{"formula": "NiAs-type BiRh", "sg": "P6₃/mmc", "xc": "DFT-r2SCAN", "density [g/cm³]": 12.32, "energy above competing phases [meV/atom]": -27, "cohesive energy [eV/atom]": 4.05, "states at Fermi level [per eV per atom]": 0.59, "experimental value": "density 12.65 g/cm³ (pycnometric)"}
{"formula": "Rh5Ga2As", "sg": "Pbam", "xc": "DFT-r2SCAN", "density [g/cm³]": 10.85, "energy above competing phases [meV/atom]": 12, "cohesive energy [eV/atom]": 5.02, "states at Fermi level [per eV per atom]": 0.67}